Computed values

Crystal, Symmetry, Case, Method, Remark, Result
cubic C, "Fd-3m, #227", "substitutional F atom, charge -1, 2 unpaired electrons", PBEsol (partly with r2SCAN force constants) + T-matrix, "not checked against measurements; leaves out scattering by the defect's spin or reorientation; from a small supercell, whose images affect the defect strongly", ν_res for phonon scattering 7.6 THz
clean Ru(0001) surface, -, "reaction Ru(dmbd)(CO)3 → Ru(dmbd)(CO)2* + CO* (Ru(dmbd)(CO)3 = tricarbonyl(2,3-dimethylbutadiene)ruthenium) at a full inhibitor layer of acetic acid (bound by AcOH → C2H3O2* + ½ H2; 7.6 per nm²), less one molecule per cell,, 1.57 nm² cell, gas at 10 Pa", transition-state theory on optB88-vdW//r2SCAN+rVV10, "not checked against measurements; a higher saddle may lie on the way; a spectator ligand has slipped on or left its metal; from a constrained structure, not a true saddle; the inhibitors move aside, over an unknown barrier; the product can fall back, so it assumes a further step that takes 1 s; with estimated vibrations", "log10 of the net rate per site in s⁻¹ at 150 °C, ignoring competing reactions -30.0; log10 of the net rate per site in s⁻¹ at 250 °C, ignoring competing reactions -27.3; log10 of the net rate per site in s⁻¹ at 350 °C, ignoring competing reactions -25.5"
rutile SnO₂, -, "W on the Sn site, charge +2", r²SCAN, -, on-site spring constant k_min of tungsten in the most compliant direction 27.5 eV/Å²; on-site force constant of W along the intermediate principal axis 31.9 eV/Å²; W self-force constant along the stiffest principal axis 42.6 eV/Å²
zinc-blende SiGe, -, "Ni on the Si site, an ordered alloy, net spin 1 μB at charge +1 and 2 μB at charge 0", HSE, the same atoms are lower as another defect; the spin is unsure; such values missed their lab check, "ħω_eff, charge state q = +1, along the +1/0 configuration coordinate 13 meV; relaxation energy in charge state 0, from the equilibrium geometry of charge state +1 0.07 eV; Huang–Rhys factor for lattice relaxation after the charge-state change +1 → 0, evaluated in charge state 0 5.0; ħω_eff, charge state q = 0, along the +1/0 configuration coordinate 14 meV; PL band width W(0 K) for electron capture by the +1 state 0.08 eV"
InGaZnO4, P2/m, "Al on Ga's site next to a vacancy of Ga, Ga and Zn ordered in rows, charge -2, spin 1/2, about Cs symmetry, nucleus: Zn with 5 O at 1.99 to 2.08 Å, 2.08 Å from the atom with the most spin, mean of 2 alike", HSE, the isotropic part lacks core polarization, a_iso(⁶⁷Zn) -9.68 MHz; ⁶⁷Zn anisotropic hyperfine constant b (A∥ = a + 2b) -0.46 MHz
the reaction Al(C2H5)3Cl* → Al(C2H5)2Cl* + C2H5* on Al-terminated θ-CuAl2(001), -, -, harmonic transition-state theory on r2SCAN+rVV10//rev-vdW-DF2, the same calculation in rev-vdW-DF2 missed its lab check on barriers, "log10(k1/s⁻¹), forward step, T = 200 °C 7.9; log10(k1/s⁻¹), forward step, T = 300 °C 8.7; log10(k1/s⁻¹), forward step, T = 400 °C 9.2; log10 kb (s⁻¹ per site, unit coverages) at 300 °C 3.5"
the gas-phase dissociative electron attachment e⁻ + CoH(CO)3 → Co(CO)3⁻ + H, -, -, r2SCAN-D4//ωB97X-D3(BJ), not checked against measurements; the double hybrid and the other functionals disagree, thermochemical threshold at 0 K 0.26 eV
CH₃CH(CH₃)NC(CH₃)NC(CH)CH₃* dissociation into CH₃CH(CH₃)NC(CH₃)N* and CH₃CCH* on the Co/Si-terminated CoSi(100) surface, -, -, optB88-vdW//rev-vdW-DF2, not checked against measurements, reaction energy for separately adsorbed reactants and products -0.07 eV
hydroxylated α-Al₂O₃(0001) surface with 15.3 bridging OH groups per nm², -, "band of the bend of OH bonded to Mo (mixed with the Mo-O stretch of O bonded to Al and Mo; one mode per cell) at the reacting site after the step O-MoF5* + H2O → O-MoF4(OH)* + HF (earlier: MoF6 binds at O-H and loses F as HF), 1.4 nm² cell", GGA-PBEsol, such values missed their lab check in r2SCAN+rVV10; the product may have lower forms, wave number (harmonic) 777 cm^-1
Si, -, "F interstitial, charge -1, no free-carrier scattering, 1e20 defects/cm³", PBEsol (partly with r2SCAN force constants) + T-matrix and Boltzmann transport, the same calculation in r2SCAN missed its lab check on dopants that give free carriers, κph at 300 K for a 20 nm phonon-boundary scattering length 12.5 W/(m K); κph at 300 K for a 100 nm phonon-boundary scattering length 24.2 W/(m K); κph at 300 K for a 1000 nm phonon-boundary scattering length 42.7 W/(m K)
unsupported 2-cation-layer (111) slab cleaved from ferroelectric o-Hf₀.₅Zr₀.₅O₂ (Pca21), -, "polar axis c, Hf and Zr in alternate planes, with 4 H2O taken up on each face per 45 Å² cell", r2SCAN on r2SCAN+rVV10 geometries, not checked against measurements; some molecules are loosely bound and turn easily; sensitive to the arrangement of H, E_vac(P+ face) − E_vac(P− face) -0.31 eV
the reaction SiFN(CH3)2* → SiN(CH3)2* + F* on Si-terminated NiSi2(111), -, -, rev-vdW-DF2, not checked against measurements, reaction energy for separately adsorbed reactants and products -0.15 eV
gas-phase dissociative electron attachment e⁻ + BiPh → Bi⁻ + Ph, -, -, B2GP-PLYP-D3(BJ)//ωB97X-D3(BJ), not checked against measurements, thermochemical threshold at 0 K 1.30 eV
polar orthorhombic (Pca21) HfO2 with Zr on 25% of the cation sites, -, "stress-free, one quasi-random Hf24Zr8O64 cell, lowest unconstrained path found for polarization reversal in 32 formula units", HSE06 on r2SCAN+rVV10 geometries, not checked against measurements, polarization reversal barrier 70.0 meV per formula unit
amorphous form of Ga₂O₃, -, "O atom (bonded to 3 Ga; 3.55 Å from the defect) (the higher in coupling of 2 such) at interstitial H (charge +1; as a hydroxyl; nearest metals Ga at 2.4 Å, Ga at 2.5 Å, Ga at 2.6 Å, Ga at 2.6 Å and Ga at 2.7 Å)", HSE06 on r2SCAN geometries, such values missed their lab check; a learned potential made the glass, C_Q (e²qQ/h) of ¹⁷O 6.26 MHz
In1 Sb1, -, "Al interstitial, with the pure elements as reservoirs", HSE, an unsure finite-size correction; a lower state may be missing; not checked against measurements, "defect formation energy with EF halfway between the VBM and CBM 1.55 eV; energetically most favorable charge state, Fermi level halfway between VBM and CBM 1 e; ΔEf(q = +1) with the Fermi energy at the VBM 1.37 eV"